Calculated properties

perovskite BaZrO3 with 1 Y for Zr and 1 interstitial H in 8 formula units, lowest arrangement found, stress-free, space group P1 | r²SCAN+rVV10 (remark: not checked against measurements) | Zr-site ECoN: 5.9 | max. Zr displacement from ideal site: 0.11 Å | mean distance between yttrium and its coordinating neighbours: 2.202 Å | shortest Y–X bond (X = any bonded atom): 2.131 Å | Y-site ECoN: 5.9 | max. Y displacement from ideal site: 0.13 Å
amorphous SiO2 with 4.1 Si-CH3 per nm², one impact of a neutral 25 eV Kr atom, incident along the normal, on a line that passes 0.98 Å from H 1.2 Å above the top and 1.54 Å from H 1.4 Å above the top, slab at 0 K, at the moment of the greatest force on the projectile | r²SCAN+rVV10 on r²SCAN geometries (remark: not checked against measurements; one trajectory, not a mean; a learned potential made the glass) | E_pot − E_pot(slab at rest, projectile at ∞): 6.42 eV
rutile TiO2 (P42/mnm), interstitial H next to interstitial H, charge 0, spin 1, about C1 symmetry, nucleus: Ti with 6 O at 1.99 to 2.04 Å, 7.49 Å from the atom with the most spin | DFT-HSE06 (remark: hardly checked against measurements for such a metal; the orbital term is left out, and may be large) | axial component of the ⁴⁷Ti hyperfine tensor, (A∥ − a_iso)/2: 6.57 MHz
gas-phase protolysis ScCp2Cl + N2H4 → Sc(NH2NH)CpCl + CpH | PW6B95-D3(BJ)//ωB97X-D3(BJ) (remark: the same calculation in ωB97M-V missed its lab check on activation energies; the saddle lies below the separated products) | singlet TS enthalpy relative to isolated reactants (T = 298 K): 53.5 kJ mol⁻¹